First-principles data

Q: What does harmonic transition-state theory on RPBE//rev-vdW-DF2 give for the reaction CoCp(CO)2* → CoCp(CO)* + CO* on Co/Si-terminated CoSi(100) precovered with 6.4 Cl per nm² (1.56 nm² surface supercell) (remark: the barrier may be too high, as the path starts above the reactants' lowest state; any barrier to entering the layer is left out; may be too fast, as any rise to the separated fragments isn't counted)?
A: The log10 of the reactive uptake coefficient at 300 °C, excluding site blocking by the layer is -25.8.

Q: What does rev-vdW-DF2 give for F diffusion into the W(100) surface (θ_F = 1.2 atoms/nm², lowest surface minimum → lowest subsurface minimum ≤ 2.15 Å deep) (remark: not checked against measurements)?
A: The effective barrier for the overall process, ZPE not included is 6.72 eV, the zero-point energy correction to the barrier is 0.01 eV and the kinetic prefactor (300 °C) is 6.9e+11 s⁻¹.

Task: estimate the LAK ΔSCF on r2SCAN geometries result for a Zn atom (neighbours O at 1.94, 1.98 and 1.98 Å; H at 1.62 Å; nearest metal Zn at 2.78 Å; 1.62 Å from the defect) at an O vacancy holding one H (charge -1; as H on metal; the missing O was bonded to 1 Ga and 3 Zn; nearest metals Zn at 1.7 Å, Ga at 1.8 Å, Zn at 2.1 Å, Zn at 2.1 Å and Ga at 3.4 Å) in amorphous mixed oxide of indium, gallium and zinc in the atomic proportions 1:3:6 (remark: not checked against measurements; a learned potential made the glass; it may ionize in a larger cell; metals trap two of the electrons, and in HSE06 such forms are almost never as stable as charge +1; without the cell's charged background, about 0.2 eV higher per unit of positive charge).
Answer: ΔBE(Zn 2p) relative to the Zn mean in the defect-free film -0.25 eV

Task: estimate the DD-r2SCAN result for Li on Ga's site next to Mg on Ga's site in wurtzite GaN (P63mc) (net spin 1 μB at charge 0 and 2 μB at charge -1, in a metastable form at charge -1) (remark: such values missed their lab check).
Answer: vertical optical transition energy for electron ionization at q = -1 1.82 eV and vertical photoluminescence energy for hole capture at charge -1 1.87 eV

Q: What does r2SCAN with semicore states give for an O atom (bonded to 4 In at 2.12 to 2.36 Å) in a-In-Ga-O (cation ratio In:Ga = 2:1) (quenched, defect-free, sample ID 7) (remark: such values missed their lab check; a learned potential made the glass)?
A: The ¹⁷O quadrupolar coupling constant C_Q is 2.48 MHz.

Q: What does HISS give for a near-interface Ga dangling bond (three N neighbours) with an extra H, Si3N4 on polar-face GaN (distance from interface 1 0.6 Å, within GaN, (0001) Ga-face in contact with Si3N4) (remark: one site in one model; a lower structure may be missing; not checked against measurements)?
A: The H binding energy E_b (free-atom reference, positive if bound, E_F at GaN midgap) is 2.49 eV.

Q: What does harmonic transition-state theory on optB88-vdW//rev-vdW-DF2 give for decomposition of surface-bound Ir(cyclo-CCHCHCHCH)(CO)2 to adsorbed Ir(CO)2 and adsorbed cyclo-CCHCHCHCH on iridium (100) (remark: the same calculation in rev-vdW-DF2 missed its lab check on barriers)?
A: The lg(k_rev/s⁻¹) at 300 °C, site-normalised, unit coverages is 10.0.

Task: estimate the r2SCAN+rVV10 result for antipolar orthorhombic Hf0.5Zr0.5O2 (space group Pbca) in which yttrium substitutes for 6.25% of the cations and hydrogen for 3.12% of the anions (fully relaxed Hf15Zr15Y2O62H2 supercell, one special quasi-random structure) (remark: not checked against measurements).
Answer: shortest cell edge in the pseudocubic setting 5.025 Å, intermediate edge length of the pseudocubic cell 5.085 Å and longest pseudocubic lattice parameter 5.249 Å

Q: What does r2SCAN on HSE06 geometries give for Mg on Si's site next to S on O's site in alpha-quartz SiO2 (P3221) (charge -1, spin 1/2, about C1 symmetry, nucleus: Mg with 3 O at 1.83 to 1.89 Å and 1 S at 2.53 Å, part of the defect, 2.53 Å from the atom with the most spin)?
A: The magnesium-25 quadrupole coupling constant eQV_zz/h is 27.1 MHz and the ∫(ρ↑ − ρ↓) dV over the atom's Voronoi cell is -0.003 electrons.

Task: estimate the HISS + one-dimensional multiphonon theory with HSE06 coupling result for In_Sn in cassiterite (O2Sn) (total magnetic moment 1 μB for q = 0 and 0 μB for q = -1) (remark: near or past the s-wave limit, so it only shows fast capture; such values missed their lab check badly, and real capture can be far faster).
Answer: direct multiphonon hole capture cross-section at 300 K, charge state -1 1.5e-12 cm²

Q: What does G0W0@ωB97X-D3(BJ)//ωB97X-D3(BJ) give for gaseous Al(C5Me5)Me (name: methyl(pentamethylcyclopentadienyl)aluminium) (remark: not checked against measurements)?
A: The binding energy of occupied level 7 counted down from the HOMO, degenerate levels counted once is 12.7 eV, the binding energy of occupied level 8 counted down from the HOMO, degenerate levels counted once is 12.8 eV, the binding energy of occupied level 9 counted down from the HOMO, degenerate levels counted once is 12.9 eV, the binding energy of occupied level 10 counted down from the HOMO, degenerate levels counted once is 13.1 eV, the binding energy of occupied level 11 counted down from the HOMO, degenerate levels counted once is 13.1 eV and the binding energy of occupied level 12 counted down from the HOMO, degenerate levels counted once is 13.4 eV.

Task: estimate the PBEsol result for the band of the bend of CH bonded to two C and Hf (the 5th highest in wavenumber of 6 such; 2 modes per cell) at the reacting site after the step HfCp(NMe2)3 → Hf(C5H5)(NMe2)2* + NMe2* on clean silicon (100) surface with p(2×2) dimer buckling (1.2 nm² supercell) (remark: not checked against measurements; the product may have lower forms).
Answer: per-cell infrared absorption intensity for light polarized normal to the surface 1.5 km/mol

Task: estimate the PBEsol (partly with r2SCAN force constants) + T-matrix and Boltzmann transport result for Ir_In in ZnInGaO4 (zinc indium gallium oxide) (R3m) (modeled as ordered, uncharged defects at 1E20/cm³) (remark: the same calculation in r2SCAN missed its lab check; the real, disordered material conducts heat much less well).
Answer: mean phonon scattering rate at 0.5 THz due solely to defect-induced IFC changes 0.0068 ns⁻¹, mean phonon scattering rate at 1 THz due solely to defect-induced IFC changes 0.098 ns⁻¹, mean phonon scattering rate at 1.5 THz due solely to defect-induced IFC changes 0.51 ns⁻¹, mean phonon scattering rate at 2 THz due solely to defect-induced IFC changes 1.6 ns⁻¹, mean phonon scattering rate at 3 THz due solely to defect-induced IFC changes 20 ns⁻¹ and mean phonon scattering rate at 4 THz due solely to defect-induced IFC changes 38 ns⁻¹

Q: What does r2SCAN give for the Ge_Si-H_i associate in beta-N4Si3 (total magnetic moment 0 μB for q = +1 and 1 μB for q = 0) (remark: it has rearranged away from the named sites; one charge is never the lowest (negative U))?
A: The ΔQ in the one-dimensional configuration coordinate diagram (+1/0) is 11.63 amu^½ Å and the largest atom displacement on changing charge state, +1/0 is 1.45 Å.

Task: estimate the RPBE//r2SCAN+rVV10 result for the ligand transfer F* + HfCl4 → Cl* + HfFCl3, which hands Cl to a top Zn atom (originally bonded to 4 F and 1 O) on (10-10) surface of fluorinated wurtzite-type ZnO, 11.9 F atoms/nm² (surface unit cell of 1.34 nm²) (remark: not checked against measurements; the surface is metastable, as it has a lower form).
Answer: energy of the most strongly bound state found relative to the separated reactants -0.93 eV and reaction energy from the most stable bound state found to the separated products 0.27 eV

Task: estimate the TASK on r2SCAN geometries result for iodine-doped cubic ZnS (space group F-43m), 3.12% S-site substitution, 8.0×10²⁰ cm⁻³ (periodically doped with neutral impurities, r2SCAN cell parameters from before doping, excluding SOC) (remark: not checked against measurements).
Answer: band-unfolding weight on the Fermi surface 63 %, relative I weight in the band's Fermi-surface states 0.2 % and band weight on replaced host atom (undoped, at FS) 1.7 %